First-principles data

Formula; Symmetry; Case; measured; Theory; Remark; Result
SrZn2Al6; P4/mmm, no. 123; Eu replacing Sr, site fraction 1/4; -; HSE06; -; "density of states within about 0.4 eV of the Fermi level 0.353 states/eV per atom; spin polarisation near the Fermi level -0.18 %; net spin moment of the cell 7.451 μB; largest spin moment on one atom 6.977 μB"
hcp Ni; P63/mmc; -; Ni (fcc, Fm-3m): ordered moment = 0.6 μB (for Ni, 0 K, neutron diffraction); HSE12s; -; "density of states within about 0.4 eV of the Fermi level 0.276 states/eV per atom; spin polarisation near the Fermi level -16.41 %; largest spin moment on one atom 0.993 μB"
Ru2CoAl3; I4/mmm, no. 139; Fe replacing Co, 25% Fe substitution; -; mBEEF; doubtful; density of states within about 0.4 eV of the Fermi level 0.447 states/eV per atom
Pd2AuCu9; P4/mmm, no. 123; Cd replacing Cu (site 2 of 4), site fraction 1/36; -; r2SCAN; -; density of states within about 0.4 eV of the Fermi level 0.265 states/eV per atom